CrNpOS₂ (C2/m) by DFT-r2SCAN -> magnetic moment at the Np site 3.27 μB, magnetic moment at the O site -0.05 μB
Sr₂ReO₃N (Cmcm) by DFT-r2SCAN -> magnetic moment at the Re site 0.19 μB, magnetic moment at the N site -0.04 μB
TlCrGeSe3 (P21/m) by r2SCAN+rVV10 -> magnetic moment at the Cr site 2.91 μB
RbCeSn₂Br₈ (P-1) by r2SCAN+U -> magnetic moment at the Ce site 1.01 μB
RbNiIrCl₆ (P312) by r2SCAN+U+rVV10 -> magnetic moment at the Ni site 1.68 μB, magnetic moment at the Cl site 0.04 μB
EuAsO2Cl (P21/m) by DFT-r2SCAN -> magnetic moment at the Eu site 6.72 μB
Na₃In₃VCl₈ (R-3m) by r2SCAN+U+rVV10 -> magnetic moment at the V site 2.52 μB
RbNp(AsO₄)₂ (R-3) by DFT-r2SCAN -> magnetic moment at the Np site 1.85 μB
Sc₈FeAl₂ (C2/m) by DFT-r2SCAN -> magnetic moment at the Fe site 1.79 μB
TiMnCu₄Al₂ (P4/mmm) by DFT-r2SCAN -> magnetic moment at the Ti site 0.16 μB, magnetic moment at the Mn site 3.82 μB
HfMnCo₂Ir₂Ga₂ (P-4m2) by DFT-r2SCAN -> magnetic moment at the Hf site -0.14 μB, magnetic moment at the Mn site 3.34 μB, magnetic moment at the Co site 1.26 μB
NaTlUF₆ (P-31c) by r2SCAN+U -> magnetic moment at the U site 1.66 μB
EuRuB (P4/nmm) by r2SCAN+rVV10 -> magnetic moment at the Eu site 6.91 μB
NaLiNi(PO₄)F (P2₁/c) by r2SCAN+U -> magnetic moment at the Ni site 1.73 μB, magnetic moment at the F site 0.06 μB
BaSr₂CaRh (P4/mmm) by DFT-r2SCAN -> magnetic moment at the Ba site 0.23 μB, magnetic moment at the Rh site 0.17 μB
Ca₄Mg₃FeSi₈O₂₄ (P1) by r2SCAN+U -> magnetic moment at the Fe site 3.45 μB
KTl₂ReCl₈ (P2/m) by r2SCAN+rVV10 -> magnetic moment at the Tl site -0.04 μB, magnetic moment at the Re site 1.41 μB
AmVSi2O7 (C2) by r2SCAN+U -> magnetic moment at the Am site 5.40 μB, magnetic moment at the V site 1.54 μB
Pu3SeBr7 (P3m1) by r2SCAN+rVV10 -> magnetic moment at the Pu site 4.79 μB, magnetic moment at the Se site -0.10 μB
K₃CrPu₂S₆ (C2/m) by DFT-r2SCAN -> magnetic moment at the Cr site 2.99 μB, magnetic moment at the Pu site 4.72 μB
Sc₂MgCo₉ (R-3m) by DFT-r2SCAN -> magnetic moment at the Sc site -0.41 μB, magnetic moment at the Mg site -0.07 μB
WCo2Ni6 (C2/m) by DFT-r2SCAN -> magnetic moment at the W site -0.22 μB, magnetic moment at the Co site 1.54 μB
Na₂CeInS₄ (P2/m) by DFT-r2SCAN -> magnetic moment at the Ce site 0.96 μB
CdPaCl6 (R-3) by r2SCAN+rVV10 -> magnetic moment at the Pa site 0.93 μB